Calculated properties

r²SCAN+U shifted to the HSE06 gap run on CrMgBO4 (#62) finished: a-axis refractive index at 589 nm = 1.82, n (E ∥ b, λ = 589 nm) = 1.89, index of refraction along c at a wavelength of 589 nm = 1.90
r²SCAN+rVV10 run on BiSrAs (#11) finished: second-order elastic constant C44 = 12.4 GPa, second-order elastic constant C55 = 24.9 GPa, second-order elastic constant C66 = 32.5 GPa, second-order elastic constant C15 = -3.8 GPa, second-order elastic constant C25 = -0.4 GPa, second-order elastic constant C35 = 0.9 GPa